Calculated properties

barite-type BaCrO4(100), 9.0 Å film by HSEsol -> E_vac − E_CBM 2.7 eV